Simulation summary

NbMoAs$_2$(100) slab in No. 44, 8.3 Å thick film | PET-OMat-S (machine-learned potential) | surface energy 1.65 J/m2
Ag3In in C2/m, (100) surface, 15.1 Å film | optB88-vdW | work function 4.27 eV
ScIn$_3$O$_6$ in No. 146 | GGA-PBE | mean electron mass 0.26 m_e
Ti$_4$C$_2$TeSe$_3$ in No. 38 | rev-vdW-DF2 | volume 20.3 Å³/atom
PdPtSbI(11$\bar{2}$0) slab in No. 156, 4.2 Å thick film | GGA-PBEsol | density of states within about 0.2 eV of the Fermi level 0.651 states/eV per atom
GeSi$_3$O$_8$ in No. 5, neutral O monovacancy (site 4 of 4), calculated in a cell of 24 atoms | GGA-PBE | mean outward shift of the defect site's first shell of neighbours -0.312 Å | largest shift of a host atom 0.723 Å
cotunnite-type barium iodide, Se substitutional on I (3-fold site), dopant: Se, 6.25% | HSE06@PBE | calculated widest gap near the Fermi level 2.183 eV | calculated gap between filled and empty levels 1.772 eV | net spin moment of the cell 1 μB | largest spin moment on one atom 0.296 μB
AgNO2 in Imm2, C substituting for N, 1 in 8 | LDA (remark: doubtful: it includes the strain energy of another functional's geometry) | substitution energy -0.17 eV